Computed values

BaMg2Tl2 (I4/mmm) by r2SCAN => hyperbolic window width 0.00 eV, average interband ε₂ between 800 and 2500 nm 23